DFT results

Formula, Space group, System, Method, Calculated band gap [eV]
Co1 Cr1 P2 (010), P2_1/m, t_film = 9.2 Å, r²SCAN, 0.0
Co4 Mn1 Ni2, Cm, -, PBEsol+DMFT, 0.0
In1 Te4 Y5, I4/m, -, r2SCAN+SOC, 0.0
As1 Ba4 F4 P3 Ru4, I4mm, -, r²SCAN, 0.0
Bi4 S1 Y5 (001), I4/m, t_film = 9.2 Å, PBEsol, 0.0
Ba1 In1 Rh2, R-3m, -, optB86b-vdW, 0.0
Ca3Co4Ga2, C2/m, "(010) surface, 4.1 Å film", PBEsol+DMFT, 0.0
Cd1 S2 Te1 Zn2 (11-20), P3m1, t_film = 10.2 Å, HISS, 2.5
Au4Cu, I4/mmm, "(110) surface, 8.1 Å film", HSE06, 0.0
RuAg2O2F4, C2/m, -, rev-vdW-DF2, 0.7
Ag2 Au3 In1 (100), Pmmn, t_film = 9.6 Å, HSE06, 0.0
Mn1 Ni5 (10-10), P-62m, t_film = 3.7 Å, r²SCAN, 0.0